Calculated properties

Crystal	Case	Method	Remark	Result
hydroxylated α-Al2O3(0001) (15.3 bridging OH/nm²)	C atom (in a molecule with no bond to the surface; bonded to H and 2 N; C-N 1.33 to 1.35 Å) of intact adsorbed 1,2,4-triazole, 0.73 nm⁻² coverage	r2SCAN ΔSCF on r2SCAN+rVV10 geometries	-	C 1s BE (vs. E_vac of the adsorbate-free surface, one-point calibration to experiment) 290.84 eV
OH-terminated m-HfO2(-111) (terminal OH: 2.3 nm⁻², bridging OH: 2.3 nm⁻²)	C atom (bonded to 2 C and 2 Co) of intact adsorbed dicobalt hexacarbonyl tert-butylacetylene, 0.76 nm⁻² coverage	r2SCAN ΔSCF on r2SCAN+rVV10 geometries	its lab check passed, but had no case like this; less sure, as electrons probably drifted into a level that the hole pulls down	C 1s BE (vs. E_vac of the adsorbate-free surface, one-point calibration to experiment) 290.17 eV
a-Ta2O5 (4.7 OH/nm²)	C atom (bonded to 2 C and N) of intact adsorbed aniline, 0.79 nm⁻² coverage	PBEsol ΔSCF on r2SCAN+rVV10 geometries	its lab check passed, but had no case like this; one small patch, and a learned potential made the glass; the surface is metastable, as it has a lower form	C 1s BE (vs. E_vac of the adsorbate-free surface, one-point calibration to experiment) 290.72 eV
pristine molybdenum (110) substrate	C atom (bonded to 3 C, and to Mo of the surface) of intact adsorbed Ru(EtCp)2, 0.89 nm⁻² coverage	PBEsol ΔSCF on r2SCAN+rVV10 geometries	its lab check passed, but had no case like this; partly dissociated, with a bond stretched by over 18%	C 1s BE (vs. EF, one-point calibration to experiment) 284.71 eV
pristine copper (111) substrate	C atom (in C5H5; bonded to H and 2 C, and to Cu of the surface; one of 5 alike) of reacted LaCp3 (split into C10H10La (on Cu) and C5H5 (on Cu)), 1.14 nm⁻² coverage	PBEsol ΔSCF on r2SCAN+rVV10 geometries	its lab check passed, but had no case like this; other products may be lower	C 1s BE (vs. EF, one-point calibration to experiment) 284.32 eV
a-InGaZnO4 (6.9 OH/nm²)	C atom (in C2H5Al; bonded to 2 H, C and Al) of the adsorbed product of the step O-H* + O-AlEt2* → (O)2AlEt* + C2H6 (earlier: AlEt3 monomer binds at O-H and loses Et as C2H6), 0.86 nm⁻² coverage	HSE06 ΔSCF on r2SCAN+rVV10 geometries	its lab check passed, but had no case like this; one small patch, and a learned potential made the glass; the surface is metastable, as it has a lower form; the product may have lower forms	C 1s BE (vs. E_vac of the adsorbate-free surface, one-point calibration to experiment) 287.79 eV
(101) surface of α-cristobalite SiO2 bearing 2.4 trimethylsiloxy and 2.4 OH groups per square nanometer	C atom (in a molecule with no bond to the surface; bonded to H, O and C) of intact adsorbed benzaldehyde, 0.61 nm⁻² coverage	r2SCAN ΔSCF on r2SCAN+rVV10 geometries	its lab check passed, but had no case like this; one of several forms of this termination; at best metastable, as a reacted form is lower; less sure, as electrons probably drifted into a level that the hole pulls down	C 1s BE (vs. E_vac of the adsorbate-free surface, one-point calibration to experiment) 292.39 eV
distorted form of the adsorbate-free c-TaN(100) surface	C atom (bonded to 3 H and C; one of 4 alike) of intact adsorbed Si(OEt)4, 0.65 nm⁻² coverage	PBEsol ΔSCF on r2SCAN+rVV10 geometries	its lab check passed, but had no case like this; the thin slab distorts; the surface is metastable, as it has a lower form; the slab is probably too thin, so it may be 0.4 eV off; the hole is probably overscreened in this small cell	C 1s BE (vs. EF, one-point calibration to experiment) 285.81 eV
bare monoclinic ZrO2(-111)	C atom (bonded to 3 H and N; C-N 1.46 Å; one of 7 alike) of intact adsorbed Ti(NMe2)4, coverage 0.75 per nm²	PBEsol ΔSCF on r2SCAN+rVV10 geometries	its lab check passed, but had no case like this	C 1s BE (vs. E_vac of the adsorbate-free surface, one-point calibration to experiment) 290.27 eV
NH2/NH-terminated β-Si3N4(0001) with 6.0 NH2 nm⁻² and 6.0 NH nm⁻²	C atom (in a molecule with no bond to the surface; bonded to 3 H and C; one of 2 alike) of intact adsorbed Hf(MeCp)2Me(OMe), 0.67 nm⁻² coverage	r2SCAN ΔSCF on r2SCAN+rVV10 geometries	its lab check passed, but had no case like this	C 1s BE (vs. E_vac of the adsorbate-free surface, one-point calibration to experiment) 289.17 eV
clean GaN(10-10) slab	C atom (bonded to H and 2 C, and to Ga of the surface) of intact adsorbed hexafluoroacetylacetone (enol), 1.01 nm⁻² coverage	r2SCAN ΔSCF on r2SCAN+rVV10 geometries	its lab check passed, but had no case like this; at best metastable, as a reacted form is lower	C 1s BE (vs. E_vac of the adsorbate-free surface, one-point calibration to experiment) 289.63 eV
clean Ge(100)-p(2×2) with buckled dimers	C atom (bonded to 3 H and N; one of 8 alike) of intact adsorbed Ti(NMe2)4, 0.78 nm⁻² coverage	PBEsol ΔSCF on r2SCAN+rVV10 geometries	its lab check passed, but had no case like this	C 1s BE (vs. E_vac of the adsorbate-free surface, one-point calibration to experiment) 290.61 eV
Ir(111), with a quarter layer of O in fcc hollows (2×2)	C atom (bonded to 3 H and B; one of 3 alike) of intact adsorbed BMe3, coverage 0.98 per nm²	RPBE ΔSCF on r2SCAN+rVV10 geometries	its lab check passed, but had no case like this	C 1s BE (vs. EF, one-point calibration to experiment) 282.04 eV
clean (10-10) surface of wurtzite ZnO	C atom (bonded to 2 H, O and C) of intact adsorbed EtOH, 0.75 nm⁻² coverage	HSE06 ΔSCF on r2SCAN+rVV10 geometries	-	C 1s BE (vs. E_vac of the adsorbate-free surface, one-point calibration to experiment) 292.11 eV
pristine cobalt (0001) substrate	C atom (bonded to 3 H, and to 2 Co of the surface) of intact adsorbed AlMe2Cl, 1.19 nm⁻² coverage	PBEsol ΔSCF on r2SCAN+rVV10 geometries	its lab check passed, but had no case like this; partly dissociated, with a bond stretched by over 18%; at best metastable, as a reacted form is lower	C 1s BE (vs. EF, one-point calibration to experiment) 284.09 eV
ruthenium (0001) bearing a complete H adlayer in the fcc positions	C atom (in C8H21HfO4; bonded to 2 H, O and C; C-O 1.41 Å, C-C 1.52 Å; one of 3 alike) of reacted Hf(OEt)4 (turned into C8H21HfO4 (with H from the slab, on Ru)), 0.63 nm⁻² coverage	r2SCAN ΔSCF on r2SCAN+rVV10 geometries	its lab check passed, but had no case like this; other products may be lower	C 1s BE (vs. EF, one-point calibration to experiment) 286.00 eV